Calculated properties

At the PBE level, Y2Ag2MgSn (#156) shows a ΔEf of -0.38 eV/atom.